DFT results

hcp Ru(10-10) capped with a thin melt-quenched RuO2 layer, layer of 42 atoms per nm², mean of 2 samples, cut with its top layer 0.78 Å above the next, 92 Å² surface cell by PBEsol + Boltzmann transport (remark: the same calculation in r2SCAN missed its lab check; a learned potential made the layer) → diffuse scattering fraction 1 - p (0 for specular scattering) 0.780, dρ/d(1/t) per surface in the thick-film limit, averaged over transport directions 5.29 μΩ cm nm, resistivity size-effect coefficient per surface, Δρ × t, thick-film limit, transport along [1-210] 7.19 μΩ cm nm, resistivity size-effect coefficient per surface, Δρ × t, thick-film limit, transport along [0001] 3.40 μΩ cm nm
isolated B⁰–P⁰ atom pair, lowest electronic state found, classical scattering by the repulsive part of the potential, by centre-of-mass energy by scalar-relativistic ωB97M-V (remark: not checked against measurements) → σm at 100 eV 1.77 Å², σm at 300 eV 0.858 Å², σm at 1000 eV 0.348 Å², σm at 3000 eV 0.122 Å²
a free-standing (0001) film of 6 cation layers cut from α (corundum, R-3c) Ga2O3, indexed on a 5.0 × 5.0 × 13.4 Å cell, with 1 H2O taken up on each face per 22 Å² cell by r²SCAN+rVV10 (remark: not checked against measurements) → σ_surf along the 4.99 Å cell vector (tension-positive convention) -1.10 N/m, in-plane surface stress normal to the 4.99 Å lattice vector (positive = tensile) -1.87 N/m, magnitude of the shear component of the surface stress along the 4.99 Å axis 0.22 N/m
MgO (space group Fm-3m), Se on O's site, neutral by DFT (r2SCAN) → radial distance R of the 6 nearest Mg atoms from Se 2.32 Å, spring constant along the Se–Mg axis for each of the 6 nearest Mg atoms 9.8 eV/Å²
nickel monosilicide (space group #62), freestanding 3-nm-thick (010)-oriented thin film, 18 atomic layers by RPBE on rescaled r²SCAN geometries → electronic density of states at the Fermi energy, N(EF) 0.305 states/(eV atom)
a-InGaZnO4 obtained at a quenching rate of 270 K ps⁻¹, O atom (neighbours Ga at 1.82 Å (which has 3 O), Zn at 2.07 Å (4 O), Zn at 2.12 Å (5 O), In at 2.38 Å (6 O); 2.65 Å from the defect) at an O vacancy (charge +1; the missing O was bonded to 2 Ga and 1 Zn; nearest metals Ga at 1.8 Å, Ga at 2.0 Å, Zn at 2.5 Å, Zn at 3.1 Å and In at 3.3 Å) by HSE06 on r²SCAN geometries (remark: a learned potential made the glass; this form is never the stable one in HSE06) → spin-up minus spin-down s-electron count in the atomic PAW sphere 0.005 electrons, p-projected spin density integrated over the atomic PAW sphere 0.078 electrons
bare tungsten(110), methoxo(methyl)bis(methylcyclopentadienyl)hafnium adsorbed on a full inhibitor layer of aniline (bound by aniline → C6H6N* + ½ H2; 2.0 per nm²), 1.48 nm² cell by r²SCAN+rVV10 → shortest adsorbate–surface C–W distance (C of the adsorbate, W of the surface) 2.80 Å, Δz of the precursor's Hf from the undisturbed layer's top heavy atom, positive above it 2.5 Å, net Bader charge of the adsorbed molecule -0.05 e
third transition state in the aqueous cleavage of the Si-N bond of SiF3-N(SiH3)2 (a cluster model of silicon nitride) by NH2OH (by its O), 3 further explicit waters, etchant at 1 mol/L, associative path; at this point: Si-O forms by ωB97M-V/SMD//B3LYP-D4 → WBI of the Si–N bond to the leaving group 0.44, intrinsic atomic orbital (IAO) charge on the Si center 1.97 e, IAO-derived partial atomic charge on the N being displaced -1.10 e, Wiberg bond index of the forming Si–O bond 0.10
amorphous indium-gallium oxide (1:1 In:Ga), O atom (bonded to 2 In and 1 Ga; to 2 In and 2 Ga without the defect; 2.52 Å from the defect) at an O vacancy holding one H (charge -1; as H on metal; the missing O was bonded to 2 In and 1 Ga; nearest metals Ga at 1.7 Å, In at 2.3 Å, In at 2.4 Å, Ga at 3.1 Å and In at 3.2 Å) by DFT (r2SCAN) (remark: not checked against measurements; a learned potential made the glass; metals trap two of the electrons, and in HSE06 such forms are almost never as stable as charge +1; without the cell's charged background, about 0.2 eV higher per unit of positive charge; with the core hole its sign may differ) → initial-state contribution to the O 1s binding energy shift from the average over O atoms in the defect-free film -0.39 eV, initial-state ΔBE(O 1s) vs. the same atom without the defect -0.21 eV
Rh (space group Fm-3m), interstitial O by PBEsol + defect scattering theory → dilute-limit defect resistivity per at.% 3.51 μΩ cm per at.%
gas-phase reaction Si(CH3)3(N(C(CH3)(NCH(CH3)2))(CH(CH3)2)) → Si(CH3)3(N(C(CH3)(NH))(CH(CH3)2)) + CH3CHCH2 by RPBE//PBE0-D3(BJ) (remark: not checked against measurements; a species has a lower, rearranged form) → molar enthalpy of reaction at 298 K 29.7 kJ/mol
initially bare α-Al2O3(0001), after replacing 2.9 O per nm² by 2 Br each, removal of one surface atom as AlBr3(g), 1.37 nm² cell by HSE06//r²SCAN+rVV10 (remark: not checked against measurements; a rebuilt layer, which a real surface needn't reach; an upper bound) → energy required for removal at the least strongly held site found, any ligands being taken from the surface 4.81 eV
zinc blende gallium phosphide (space group #216), arsenic on the gallium site by r²SCAN with HSE06 band edges → highest thermodynamically stable charge state 2 e, lower end of the stable charge-state range -1 e
gaseous Ni(OAc)2, name: bis(acetato)nickel by ωB97M-V without VV10//ωB97X-D3(BJ) (remark: a ground state's spin is unsure) → permanent dipole moment (PDM) 0.12 D
amorphous phase of In-Ga-Zn-O with 2:1:3 cation stoichiometry, O atom (bonded to 3 In and 1 Zn; 2.76 Å from the defect) at an O vacancy holding one H (charge +1; as H on metal; the missing O was bonded to 2 In and 1 Zn; nearest metals Zn at 1.8 Å, In at 2.0 Å, In at 2.3 Å, In at 3.3 Å and Zn at 3.5 Å) by DFT (r2SCAN) (remark: such values missed their lab check; a learned potential made the glass; the sign means little, as η is near 1) → electric quadrupole coupling constant C_Q of the O-17 nucleus -0.82 MHz, η (EFG) 0.92
the gas-phase ion-pair formation e⁻ + IrBr → Ir⁺ + Br⁻ + e⁻ by ωB97M-V//ωB97X-D3(BJ) (remark: not checked against measurements; a ground state's spin is unsure) → reaction threshold energy from thermochemistry at 0 K 8.68 eV
aqueous-phase scission of the scandium–oxygen bond in Sc(OH)F(H2O)-OSc(OH)2(H2O) (a molecular model for Sc2O3) by the OH⁻ ion, 3 further explicit waters, etchant at 1 mol/L, hydrolysis by ωB97M-V/SMD//B3LYP-D4 (remark: this method missed its lab check; includes the metal's uptake of water; the metal may hold too few waters; forms with a further bridge, which can be much lower, were left out) → reactant-complex free energy at 25 °C, referenced to the free reactants -97.7 kJ/mol, Gibbs free energy of activation for Sc–O bond cleavage at 25 °C relative to the separated reactants -50.9 kJ/mol, relative free energy of the product complex (PC) at 25 °C, with the sum of the isolated reactants set to zero -57.6 kJ/mol
the reaction CCHCHC(O)CHC* → CCHC(O)CHCC* + H* on Mo(110) by harmonic transition-state theory on RPBE//rev-vdW-DF2 → base-10 logarithm of the forward reaction rate constant in s⁻¹ at 200 °C 4.6, base-10 logarithm of the forward reaction rate constant in s⁻¹ at 300 °C 6.1, base-10 logarithm of the forward reaction rate constant in s⁻¹ at 400 °C 7.2, log10 of the backward rate constant in site⁻¹ s⁻¹ at 300 °C and unit coverages 4.6
CCCCC on Al/Ni-terminated NiAl(110) by rev-vdW-DF2 (remark: this method missed its lab check) → formation energy referenced to gas-phase CH4 and H2 9.68 eV
bixbyite indium(III) oxide, zinc on the indium site complexed with the hydrogen interstitial, charge +1, spin 1/2, on the In site with 6 O at a mean 2.19 Å, about C1 symmetry, nucleus: O with 3 In at 2.16 to 2.27 Å, with the most spin by hybrid DFT (HSE06) → ¹⁷O A-tensor eigenvalue of smallest magnitude 74.0 MHz, principal component of A(¹⁷O) with the second-largest magnitude 74.6 MHz, oxygen-17 hyperfine interaction tensor eigenvalue farthest from zero -289 MHz, core-polarization contribution to the ¹⁷O isotropic hyperfine coupling constant 105 MHz
tungsten disilicide (space group #139), sodium diffusion via vacancies, on Si's site, paired with a vacancy of Si, rich limits set by the pure elements or spontaneous vacancies, ignoring other compounds by RPBE on r²SCAN geometries (remark: the same calculation in r2SCAN missed its lab check; may not be converged with the cell's size; diffusion in real samples may be far faster) → W-rich activation energy for diffusion via equilibrium vacancies 2.27 eV, Si-rich activation energy for diffusion via equilibrium vacancies 2.73 eV
brookite TiO2(001) (Pbca, free-standing slab, 6 cation layers), indexed on a 9.2 × 5.4 × 5.1 Å cell, with 5 HF taken up on each face per 50 Å² cell by one-shot HSE06 on r²SCAN+rVV10 orbitals and geometries (remark: not checked against measurements; some molecules are loosely bound and turn easily; sensitive to the arrangement of H; one-shot gaps come out too wide in this compound; the k-mesh can miss a band edge) → χ (bulk CBM, two-surface average) 4.15 eV
near-interface Si dangling bond backed by three C, SiO2 on the polar faces of 4H-SiC, model 3, 0.6 Å into the 4H-SiC from interface 1, the Si face, (0001), of 4H-SiC against SiO2, total charge 0, reaction: Si• + H2 → Si-H + H by hybrid DFT (HSE06) (remark: one path at one site in one model; the released atom ends up bonded, not free; the reactants have a lower arrangement; this method missed its lab check) → EIS − E(DB⁰) − E(H2, gas) 0.27 eV
Si(100)-(2×1), with one OH and one H on each dimer, and every OH on the same side of the row, C atom (in a molecule with no bond to the surface; bonded to 2 O and C) of intact adsorbed acetic acid, coverage 0.85 per nm² by PBEsol ΔSCF on r²SCAN+rVV10 geometries (remark: not checked against measurements; at best metastable, as a reacted form is lower; less sure, as electrons probably drifted into a level that the hole pulls down; a charge-transfer final state, so the main line may lie higher) → C 1s core-level shift with respect to C bound to 2 O and another C in gaseous AcOH -2.34 eV